DFT results

DFT-r2SCAN gives Al2Se2Te (space group I41md) (-3% uniaxial strain along [100]) a volume of 28 Å³/atom.
DFT-HSE06 gives Au6PdCa (space group I4/mmm, No. 139) a lowest zone-centre optic mode frequency (negative when imaginary) of 50.07 cm⁻¹.